When Bi$_2$SrO$_6$ (P-31m, No. 162) (+3% strain along [0001], no Poisson relaxation) is calculated with GGA-PBEsol, the static dielectric constant is 12.0.